Pb₄GeTe₅(112̄0) surface [R3̄m, rhombohedral], 4.5 Å thick layer by HLE16 -> calculated smallest direct gap 1.756 eV
MgSi2O5 [Cmcm] by PBEsol -> calculated smallest direct gap 4.866 eV
fluorite-type RaF₂(110) surface, 9.0 Å thick layer by HISS -> calculated smallest direct gap 7.766 eV
Pb₂Sn₄S₃Se₃(110) surface [P2/m, monoclinic], 10.8 Å thick layer by vdW-DF2 -> calculated smallest direct gap 0.452 eV